| compound | symmetry | functional | enthalpy of formation [eV per atom] |
|---|---|---|---|
| monoclinic Ga4TeS3Se2 | Cm, monoclinic | hybrid DFT (HSE06) | -0.69 |